r2SCAN+SOC gives Ag substituting for Sr (site 1 of 2) in SrAuP [P-6m2] (1 in 12) (remark: doubtful: it includes the strain energy of another functional's geometry) a substitution energy of 3.4 eV.
DFT-PBEsol gives a titanium atom occupying a molybdenum lattice site in hexagonal NbMoCN [P-6m2] (1 out of 8) a substitution energy of -1.3 eV.
DFT-r2SCAN predicts that a silver atom occupying an indium lattice site (11-fold site) in hexagonal BaAu4In6 [P-6m2] (1 out of 18) (remark: doubtful) has a substitution energy of 0.1 eV.
DFT-r2SCAN gives an indium atom occupying a gallium lattice site in hexagonal CaGa2As2 [P63/mmc] (1 out of 28) a substitution energy of 0.1 eV.